Simulation summary

Calculations on MoCr4Mg [F-43m] with DFT-PBEsol yield a formation energy from the elements of 0.17 eV atom⁻¹.
With DFT (LDA), we obtain for NbWMo<sub>2</sub>Si<sub>2</sub>Ge<sub>6</sub> [Imm2] (remark: doubtful: it includes the strain energy of another functional's geometry) a formation energy from the elements of -0.28 eV atom⁻¹.
With r2SCAN+rVV10, we obtain for Bi<sub>3</sub>SbSe<sub>2</sub>Te<sub>4</sub> [Pm] a formation energy from the elements of -0.31 eV atom⁻¹.
With DFT-r2SCAN, we obtain for TaAg [P4/mmm] a formation energy from the elements of 0.41 eV atom⁻¹.